Simulation summary

formula, symmetry, case, experimental value, functional, result
LiAgGa2S4, I-42m, -, -, GGA-PBEsol, direction-averaged hole mass mh (harmonic mean) 0.832 m_0
monoclinic LaTa3O9, "C2/m, monoclinic", +1% uniaxial strain along [010], unstrained LaTa3O9 (perovskite): band gap = 3.87 eV, PBE0@PBE, computed Eg 4.8 eV